According to learned potential, on a structure that it relaxed and DFT didn't, the (001) surface of Cu2TaPdTe4 (P-42m) has a MLIP adsorption energy of CO at the MLIP-relaxed geometry, without DFT relaxation of -1.23 eV.
At the learned potential, on a structure that it relaxed and DFT didn't level, the (110) surface of RhInSn (F-43m) shows a MLIP adsorption energy of CO at the MLIP-relaxed geometry, without DFT relaxation of -1.22 eV.
At the learned potential, on a structure that it relaxed and DFT didn't level, the (0001) surface of Hf3SnN2 (P63/mmc) (slab: large) shows a MLIP adsorption energy of CO at the MLIP-relaxed geometry, without DFT relaxation of -3.25 eV.
At the learned potential, on a structure that it relaxed and DFT didn't level, a (100)-oriented surface of B20 RhSn shows a MLIP adsorption energy of CO at the MLIP-relaxed geometry, without DFT relaxation of -1.45 eV.
According to learned potential, on a structure that it relaxed and DFT didn't, a (112̄0)-oriented surface of MgPb₂Rh₂ (P3̄m1, No. 164) has a MLIP adsorption energy of CO at the MLIP-relaxed geometry, without DFT relaxation of -1.47 eV.
According to learned potential, on a structure that it relaxed and DFT didn't, a (0001)-oriented surface of Ru₃V (P3̄m1, No. 164) has a MLIP adsorption energy of CO at the MLIP-relaxed geometry, without DFT relaxation of -1.29 eV.
According to learned potential, on a structure that it relaxed and DFT didn't, the (01-15) surface of ZrTa2C2 (R-3m) has a MLIP adsorption energy of CO at the MLIP-relaxed geometry, without DFT relaxation of -2.15 eV.
At the learned potential, on a structure that it relaxed and DFT didn't level, a (101̄0)-oriented surface of N₂NbSc (P6₃/mmc, No. 194) shows a MLIP adsorption energy of CO at the MLIP-relaxed geometry, without DFT relaxation of -1.56 eV.
At the learned potential, on a structure that it relaxed and DFT didn't level, the (0001) surface of Ir2SnSb2 (P63/mmc) shows a MLIP adsorption energy of CO at the MLIP-relaxed geometry, without DFT relaxation of -0.83 eV.
At the learned potential, on a structure that it relaxed and DFT didn't level, a (301)-oriented surface of P₃W (Pnma, No. 62) (slab: large) shows a MLIP adsorption energy of CO at the MLIP-relaxed geometry, without DFT relaxation of -1.68 eV.
At the learned potential, on a structure that it relaxed and DFT didn't level, a (110)-oriented surface of Be₂IrLi (Fm3̄m, No. 225) shows a MLIP adsorption energy of CO at the MLIP-relaxed geometry, without DFT relaxation of -1.57 eV.
According to learned potential, on a structure that it relaxed and DFT didn't, the (001) surface of KIr2Ge2 (I4/mmm) has a MLIP adsorption energy of CO at the MLIP-relaxed geometry, without DFT relaxation of -0.25 eV.